First-principles data

Pca2_1 HfO2 (101) slab in vacuum (4 cation layers), polar axis c, 1×2 cell, with 1 × (O²⁻ added on the positive face and O²⁻ taken off on the negative face) per 73 Å² cell
functional: one-shot HSE06 on r²SCAN+rVV10 orbitals and geometries
remark: not checked against measurements
energy of the crystal that it was cut from relative to the bulk monoclinic (P21/c) phase: 71.9 meV per cation

freestanding (110)-oriented cubic Fm-3m ZrO2 thin film with a thickness of 8 cation layers, with 3 H2O taken up on each face per 36 Å² cell
functional: r²SCAN+rVV10
remark: not checked against measurements
energy of the crystal that it was cut from relative to the bulk monoclinic (P21/c) phase: 138.1 meV per cation

Pca2_1 Hf0.5Zr0.5O2 (001) slab in vacuum (6 cation layers), polar axis c, Hf and Zr in alternate planes, with 2 × (O replaced by NH) on each face per 26 Å² cell, faces named by its polarization as cut
functional: LDA on r²SCAN+rVV10 geometries
remark: not checked against measurements
energy of the crystal that it was cut from relative to the bulk monoclinic (P21/c) phase: 43.9 meV per cation